First-principles data

r2SCAN meta-GGA predicts that an isolated Te impurity in C49 TiSi2 (remark: it replaces Si; with a chemical potential of -0.05 eV for the replaced atom) has a solution energy E_sol (elemental solute reference) of 2.29 eV. r2SCAN meta-GGA gives an isolated P impurity in Hf3Si2 (P4/mbm, No. 127) (remark: it replaces Si; with a chemical potential of -1.33 eV for the replaced atom) a solution energy E_sol (elemental solute reference) of -2.31 eV.